formula  case  theory  remark  result
a-SiC:H with 42 at.% H (modeled as Si40C44H60)  reaction Si-H + HCl → Si-Cl + H2 of one molecule with one Si-H bond, one typical site, r(Si–H) = 1.51 Å, CN of attacked Si = 1 H + 3 C, CN of leaving H = 1 Si  PBE0-D3(BJ) on r2SCAN+rVV10 geometries  barely checked against measurements; the glass is a bond-switching model; probably about 0.2 eV too low, to judge by coupled cluster on molecules  transition-state energy relative to the gas-phase molecule and pristine glass 1.57 eV; barrier height from the molecule's lowest-energy configuration adjacent to the bond 1.55 eV
clean (110) facet of Mo  reaction MoCp2H2 → C10H11Mo* + H* (by C-H scission; MoCp2H2 = bis(cyclopentadienyl)dihydridomolybdenum) at a full inhibitor layer of (dimethylamino)trimethylsilane (bound by SiMe3(NMe2) → SiC5H14N* + ½ H2; 2.0 per nm²), 1.54 nm² supercell  r2SCAN+rVV10  not checked against measurements; the inhibitors move aside, over an unknown barrier; the top may be a constrained point on the way into the layer  TS energy relative to separated reactants -0.10 eV; change in transition-state energy due to the inhibitor (inhibited − uninhibited, most favorable site on each) 3.00 eV
clean (110) facet of W  reaction Hf(NMe2)4 → C8H23HfN4* + H* (by C-H scission; Hf(NMe2)4 = tetrakis(dimethylamido)hafnium) at a full inhibitor layer of methanethiol (bound by MeSH → CH3S* + ½ H2; 8.1 per nm²), less one molecule per cell,, 1.48 nm² supercell  rev-vdW-DF2//r2SCAN+rVV10  not checked against measurements; an unconfirmed saddle; the reference layer relaxed to a lower form  TS energy relative to separated reactants 2.05 eV; activation barrier from the adsorbed state 2.72 eV; change in transition-state energy due to the inhibitor (inhibited − uninhibited, most favorable site on each) 5.09 eV
non-crystalline Si3N4 with 4.3 surface NH2 and 4.3 surface NH per square nanometer  reaction [C2H3O2]* + Ru(EtCp)(dmpd) → dmpd* + [C2H3O2]Ru(EtCp) (Ru(EtCp)(dmpd) = (2,4-dimethylpentadienyl)(ethylcyclopentadienyl)ruthenium) at a full inhibitor layer of acetic acid (bound by AcOH + NH2* → C2H3O2* + NH3; 4.3 per nm²), less one molecule per cell,, 1.16 nm² supercell  ωB97M-V//r2SCAN+rVV10  not checked against measurements; from a constrained structure, not a true saddle; its edge-sharing tetrahedra may be unusually reactive; one patch of a glass that a learned potential made; the slab has a lower form  TS energy relative to separated reactants 3.81 eV; activation barrier from the adsorbed state 4.97 eV
bare NiSi(010), in the setting Pnma, whose b is the shortest axis  reaction HfCl4 → HfCl3* + Cl* at a full inhibitor layer of butanethiol (bound by BuSH → C4H9S* + H*; 4.4 per nm²), less one molecule per cell,, 1.13 nm² cell  rev-vdW-DF2//r2SCAN+rVV10  not checked against measurements; a higher saddle may lie on the way; other bonds change too; the reference layer relaxed to a lower form; the slab has a lower form  TS energy relative to separated reactants -0.28 eV; activation barrier from the adsorbed state 0.87 eV; change in transition-state energy due to the inhibitor (inhibited − uninhibited, most favorable site on each) 1.03 eV
borophosphosilicate glass with three B and two P to 14 Si (modelled as Si28B6P4O75)  reaction P=O + H2O → P(OH)-OH of one molecule with one P=O bond, at one 1.45 Å bond picked as typical, with the attacked P bonded to O at 1.45, O at 1.57, O at 1.57 and O at 1.58 Å, and the double bond's O to P at 1.45 Å, the 2nd of 2 such  rev-vdW-DF2 on r2SCAN+rVV10 geometries  barely checked against measurements; the glass is a bond-switching model; probably about 0.2 eV too low, to judge by coupled cluster on molecules  transition-state energy relative to the gas-phase molecule and pristine glass 0.87 eV; barrier height from the molecule's lowest-energy configuration adjacent to the bond 1.58 eV
amorphous SiO2 with 4.1 OH per nm²  reaction O-H* + Ru(EtCp)(dmpd) → O-Ru(EtCp)* + Hdmpd (Ru(EtCp)(dmpd) = (2,4-dimethylpentadienyl)(ethylcyclopentadienyl)ruthenium) at a full inhibitor layer of acetic acid (bound by AcOH + OH* → C2H3O2* + H2O; 3.4 per nm²), less one molecule per cell,, 1.45 nm² cell  ωB97M-V//r2SCAN+rVV10  not checked against measurements; one patch of a glass that a learned potential made; the slab has a lower form  TS energy relative to separated reactants 0.74 eV; activation barrier from the adsorbed state 1.62 eV; change in transition-state energy due to the inhibitor (inhibited − uninhibited, most favorable site on each) 1.19 eV; reaction energy with the products still adsorbed, referenced to the separated reactants -0.38 eV; ΔE, separated reactants → separated products 1.04 eV
TiO2 glass  reaction Ti-O + H2 → Ti-H + H-O of one molecule with one Ti-O bond, one representative bond of length 2.22 Å between the attacked Ti (bound to 6 O) and the departing O (bound to 4 Ti, at 101°, 109° and 141° to the bond)  rev-vdW-DF2 on r2SCAN+rVV10 geometries  barely checked against measurements; a learned potential made the glass; other bonds change too; probably about 0.2 eV too low, to judge by coupled cluster on molecules; the search is unsure in glasses with a metal; reducing the cations instead may be far more favourable; includes a lasting rearrangement of the glass  transition-state energy relative to the gas-phase molecule and pristine glass 2.03 eV